{"formula": "Nb3Cl8", "sg": "R-3m", "xc": "r2SCAN+rVV10 shifted to the HSE06 gap", "theoretical onset energy in excess of the band gap Eg [eV]": 0.22, "direct absorption edge (α = 10 μm⁻¹) [eV]": 1.34, "linear absorption coefficient (direct transitions, 589 nm) [per μm]": 0.25, "ideal solar cell efficiency for a 0.5 μm thick absorber with direct absorption only [%]": 21.7}